Computed values

According to r2SCAN meta-GGA, an In atom (bonded to 6 O; 2.78 Å from the defect) at interstitial H (charge +1; as a hydroxyl; nearest metals Zn at 2.3 Å, Ga at 2.4 Å, In at 2.5 Å, In at 2.8 Å and Zn at 3.0 Å) in amorphous InGaZnO4 (cooled at 3 K/ps) (remark: such values missed their lab check, which had only other elements; a learned potential made the glass; includes a lasting rearrangement of the glass) has a ¹¹⁵In NQCC (C_Q) of 164 MHz and an electric-field-gradient (EFG) asymmetry η of 0.35.